Simulation summary

wurtzite gallium nitride, As-Mn pair (AsN–MnGa), charge 0, spin 2, about C3v symmetry, nucleus: Ga with 3 N at 1.93 to 1.94 Å and 1 As at 2.30 Å, 3.86 Å from the atom with the most spin, mean of 3 alike by DD-PBE0 on HSE06 geometries (remark: the isotropic part lacks core polarization) → gallium-69 contact hyperfine constant 9.88 MHz, ⁶⁹Ga anisotropic hyperfine parameter b (A∥ = a + 2b) 0.86 MHz
zinc blende gallium arsenide [No. 216], Ga-Te pair (GaAs–TeAs), charge 0, spin 1/2, about Cs symmetry, nucleus: Ga with 4 Ga at 2.38 to 2.56 Å, part of the defect and with the most spin by DD-PBE0 on HSE06 geometries (remark: the isotropic part lacks core polarization) → gallium-69 contact hyperfine constant -34.7 MHz, ⁶⁹Ga anisotropic hyperfine parameter b (A∥ = a + 2b) 67.9 MHz
monoclinic gallium oxide, Hg atom occupying a Ga lattice site (HgGa), charge 0, spin 1/2, on the Ga site with 6 O at a mean 2.00 Å, about C1 symmetry, nucleus: Ga with 4 O at 1.83 to 1.85 Å, 3.32 Å from the atom with the most spin by DD-PBE0 on HSE06 geometries (remark: the isotropic part lacks core polarization) → gallium-69 contact hyperfine constant -28.5 MHz, ⁶⁹Ga anisotropic hyperfine parameter b (A∥ = a + 2b) 1.54 MHz
α-alumina, Ga-vacancy pair (GaAl–VO), charge -1, spin 1/2, about C1 symmetry, nucleus: Ga with 3 O at 1.99 to 2.21 Å, part of the defect and with the most spin by HSE06 (remark: the isotropic part lacks core polarization) → gallium-69 contact hyperfine constant 620 MHz, ⁶⁹Ga anisotropic hyperfine parameter b (A∥ = a + 2b) 114 MHz